Simulation summary

We ran MACE-MPA-0 (machine-learned potential) on a Ni-for-Al substitution in cubic AlN (aluminum nitride) (F$\bar{4}$3m, No. 216) (site fraction 1/27) and found that its energy of substitution is 5.2 eV.
We ran M06-HF on a Pt-for-Sn substitution in stannite-type SnHgCu$_2$Se$_4$ (site fraction 1/4) and found that its calculated maximum gap around the Fermi energy is 0.998 eV and its calculated HOMO-LUMO gap is 0.000 eV. In the lab, undoped SnHgCu2Se4 (stannite, I-42m) shows a band gap of 0.17 eV (300 K, direct).
We ran r²SCAN on a Mo-for-Nb substitution in orthorhombic VNbO$_5$ (Pmn2$_1$, No. 31) (dopant: Mo, 25%) (remark: doubtful: differences from other cells or methods may come from unequal k-meshes, smearings or other settings) and found that its largest local spin magnetic moment μ$_{spin}$ is 0.607 μ_B.
We ran HISS on a 2D slab of rhombohedral VSe$_2$ (vanadium diselenide) (R3m, No. 160) (number of layers: 3) and found that its calculated bandgap energy is 0.8 eV.